| Formula | Symmetry | System | Theory | Remark | Result |
|---|---|---|---|---|---|
| 51R-CSi | R3m | mobile electrons | HSE06+SOC | - | absolute Seebeck coefficient S(T = 900 K) at doping level N = 1e+18 cm⁻³ -664 uV/K; absolute Seebeck coefficient S(T = 900 K) at doping level N = 1e+19 cm⁻³ -466 uV/K; absolute Seebeck coefficient S(T = 900 K) at doping level N = 1e+20 cm⁻³ -271 uV/K; absolute Seebeck coefficient S(T = 900 K) at doping level N = 1e+21 cm⁻³ -99 uV/K |
| BaSn2Sr3 | Pmc21 | p-type conduction | r2SCAN+SOC | The undoped crystal's own electrons and holes change the coefficient by 10 μV/K or more up to 10¹⁹ per cm³ at 600 K and up to 10²⁰ at 900 K, and the second set's often at heavier doping and lower temperature too. Those values, of which some even have their sign reversed, hang on the gap, and on giving electrons and holes the same relaxation time. r2SCAN usually makes a gap too narrow | absolute Seebeck coefficient S(T = 900 K) at doping level N = 1e+19 cm⁻³ 50 uV/K |
| GeSeSn4Te4 | R3m | mobile electrons | HSE06+SOC | - | absolute Seebeck coefficient S(T = 900 K) at doping level N = 1e+21 cm⁻³ -111 uV/K |
| MoNiP2 | P63/mmc | p-type conduction | HSE06+SOC | - | absolute Seebeck coefficient S(T = 900 K) at doping level N = 1e+18 cm⁻³ -3 uV/K; absolute Seebeck coefficient S(T = 900 K) at doping level N = 1e+19 cm⁻³ -3 uV/K |
| Al2Ge2Sr3 | Immm | p-type conduction | HSE06+SOC | - | absolute Seebeck coefficient S(T = 900 K) at doping level N = 1e+20 cm⁻³ -6 uV/K |
| Ba5In4S7Te4 | Imm2 | mobile electrons | HSE06+SOC | - | absolute Seebeck coefficient S(T = 900 K) at doping level N = 1e+18 cm⁻³ -497 uV/K; absolute Seebeck coefficient S(T = 900 K) at doping level N = 1e+19 cm⁻³ -305 uV/K; absolute Seebeck coefficient S(T = 900 K) at doping level N = 1e+20 cm⁻³ -155 uV/K |
| CaGeZn | P-6m2 | p-type conduction | HSE06+SOC | - | absolute Seebeck coefficient S(T = 900 K) at doping level N = 1e+18 cm⁻³ 0 uV/K; absolute Seebeck coefficient S(T = 900 K) at doping level N = 1e+19 cm⁻³ 0 uV/K; absolute Seebeck coefficient S(T = 900 K) at doping level N = 1e+20 cm⁻³ 2 uV/K |
| S3Sb3Se | P-1 | p-type conduction | r2SCAN+SOC | The undoped crystal's own electrons and holes change the coefficient by 10 μV/K or more up to 10²¹ per cm³ at 300 K, up to 10²¹ at 600 K and up to 10²¹ at 900 K, and the second set's often at heavier doping and lower temperature too. Those values, of which some even have their sign reversed, hang on the overlap, and on giving electrons and holes the same relaxation time. r2SCAN can close a real gap. HSE06 gives these bands no gap | absolute Seebeck coefficient S(T = 900 K) at doping level N = 1e+20 cm⁻³ -5 uV/K |